DFT results

- amorphous SiO2 with 4.1 OH per nm², tetrakis(dimethylamido)hafnium adsorbed on a full inhibitor layer of bis(dimethylamino)dimethylsilane (bound by SiMe2(NMe2)2 + H* → SiC4H12N* + C2H7N; 2.1 per nm²), 1.45 nm² cell: rev-vdW-DF2//r²SCAN+rVV10 (remark: not checked against measurements; one patch of a glass that a learned potential made; the slab has a lower form) molecular adsorption energy (negative if bound) -0.63 eV